When Mn6Co5Pt (space group Immm) is calculated with r²SCAN, the states at Fermi level with spin-orbit coupling is 0.75 per eV per atom and the cohesive energy with spin-orbit coupling is 4.19 eV/atom.

When Y4TeSe2S (space group No. 10) is calculated with r²SCAN, the shear modulus is 36.4 GPa, the Young's modulus is 94.6 GPa, the Poisson ratio is 0.30, the density is 5.66 g/cm³, the hydrostatic bulk modulus is 78.4 GPa and the universal anisotropy index is 2.6.